Mg3B4O [R-3m]; r2SCAN; net moment: 0.00 μB/atom
Cu6Zn6Ge [I4/mmm]; r2SCAN; net moment: 0.00 μB/atom
NiPSe3 [C2/m]; r²SCAN+rVV10; bulk modulus: 36 GPa
Sr3PbSeS3 [Pm-3m], carriers: electrons; HSE06 with spin-orbit coupling where it matters, at 300 K; density-of-states mass of the electrons in HSE06: 0.13 mₑ